Computed values

[r2SCAN+rVV10] bare Cu(111), methoxo(methyl)bis(methylcyclopentadienyl)hafnium adsorbed on a full inhibitor layer of pyridine (bound by pyridine → C5H4N* + ½ H2; 4.7 per nm²), 1.48 nm² cell: shortest distance from the molecule's Hf to an inhibitor's H = 3.32 Å, height of the precursor's Hf above the undisturbed layer's top heavy atom = 3.8 Å, net Bader charge of the adsorbed molecule = -0.01 e
[r2SCAN+rVV10] amorphous HfO2 with 6.7 OH/nm², (cyclopentadienyl)tris(dimethylamido)hafnium adsorbed on a full inhibitor layer of pivalic acid (bound by tBuCOOH + OH* → C5H9O2* + H2O; 3.3 per nm²), 1.19 nm² supercell (remark: one patch of a glass that a learned potential made): shortest distance from the molecule's Hf to an inhibitor's H = 3.46 Å, height of the precursor's Hf above the undisturbed layer's top heavy atom = 2.3 Å, net Bader charge of the adsorbed molecule = 0.01 e